{"formula": "LiAuGa2Te4", "sg": "I-4", "xc": "HSE", "computed smallest direct gap [eV]": 1.50, "computed SOC-corrected band gap [eV]": 1.25, "computed direct gap Eg,dir with spin-orbit coupling included [eV]": 1.25}
{"formula": "C10H16AgF6N4P", "sg": "C2/c", "xc": "HSE", "computed smallest direct gap [eV]": 3.52, "computed SOC-corrected band gap [eV]": 3.50}
{"formula": "Cs2PbUS4", "sg": "P2/m", "xc": "HSE", "computed smallest direct gap [eV]": 2.54}
{"formula": "CsCaYF6", "sg": "Imma", "xc": "HSE", "computed smallest direct gap [eV]": 7.97, "computed SOC-corrected band gap [eV]": 7.97}
{"formula": "MgZrV2O6", "sg": "P1", "xc": "HSE", "computed smallest direct gap [eV]": 2.94}
{"formula": "Pu3HfO7", "sg": "Cmcm", "xc": "HSE", "computed smallest direct gap [eV]": 0.96}
{"formula": "Cs2Y2ZrS6", "sg": "C2/m", "xc": "HSE", "computed smallest direct gap [eV]": 3.15, "computed SOC-corrected band gap [eV]": 2.80}
{"formula": "Ni3Mo2O8(TeO3)", "sg": "C2/m", "xc": "HSE", "computed smallest direct gap [eV]": 3.90, "computed SOC-corrected band gap [eV]": 3.84}
{"formula": "Ru2Re(NH3)10Cl10", "sg": "C2/m", "xc": "HSE", "computed smallest direct gap [eV]": 2.40}
{"formula": "FeSnCl4", "sg": "P2_1/c", "xc": "r2SCAN+U+rVV10", "computed smallest direct gap [eV]": 2.93, "computed SOC-corrected band gap [eV]": 2.80}
{"formula": "RbLuP2S6", "sg": "P-1", "xc": "HSE", "computed smallest direct gap [eV]": 3.72, "computed SOC-corrected band gap [eV]": 3.64}
{"formula": "Sr3Mn2TaO9", "sg": "P-3m1", "xc": "r2SCAN+U", "computed smallest direct gap [eV]": 0.88, "computed SOC-corrected band gap [eV]": 0.87}
{"formula": "Sr2FeAsO6", "sg": "Fm-3m", "xc": "r2SCAN+U", "computed smallest direct gap [eV]": 2.18}
{"formula": "NiCoPuO6", "sg": "P-31c", "xc": "HSE", "computed smallest direct gap [eV]": 2.17}
{"formula": "BaW2O6", "sg": "C2/m", "xc": "HSE", "computed smallest direct gap [eV]": 1.92}
{"formula": "strontium sulphite", "sg": "P2_1/m", "xc": "HSE", "computed smallest direct gap [eV]": 5.97, "computed SOC-corrected band gap [eV]": 5.97}
{"formula": "KTlTcF6", "sg": "P-31c", "xc": "r²SCAN", "computed smallest direct gap [eV]": 2.86, "computed SOC-corrected band gap [eV]": 2.73}
{"formula": "RaY2CoO5", "sg": "Immm", "xc": "HSE", "computed smallest direct gap [eV]": 3.53, "computed SOC-corrected band gap [eV]": 3.54}
{"formula": "MgCdSe2", "sg": "Cm", "xc": "HSE", "computed smallest direct gap [eV]": 2.52, "computed SOC-corrected band gap [eV]": 2.39, "computed direct gap Eg,dir with spin-orbit coupling included [eV]": 2.39}
{"formula": "C16H8F4I2N2O2", "sg": "P-1", "xc": "HSE", "computed smallest direct gap [eV]": 2.53, "computed SOC-corrected band gap [eV]": 2.53, "computed direct gap Eg,dir with spin-orbit coupling included [eV]": 2.53}
{"formula": "PtBr2Cl2", "sg": "Cmmm", "xc": "HSE", "computed smallest direct gap [eV]": 1.82, "computed SOC-corrected band gap [eV]": 1.60, "computed direct gap Eg,dir with spin-orbit coupling included [eV]": 1.83}
{"formula": "Li2BaV2O7", "sg": "R32", "xc": "r²SCAN", "computed smallest direct gap [eV]": 3.91}
{"formula": "ordered KNaTe0.5S0.5", "sg": "P4mm", "xc": "HSE", "computed smallest direct gap [eV]": 2.85, "computed SOC-corrected band gap [eV]": 2.61, "computed direct gap Eg,dir with spin-orbit coupling included [eV]": 2.61}
{"formula": "Sr2BrClF2", "sg": "P4mm", "xc": "r²SCAN", "computed smallest direct gap [eV]": 6.16}